Simulation summary

## NbPtSeSn₂Te₇ (Pm)
SCAN+rVV10 results
remark: doubtful: the cell and its end members may not have kept one structure
energy of mixing from NbSn2PtTe8 and NbSn2PtSe8 in the P2/m structure: 8.684 meV/atom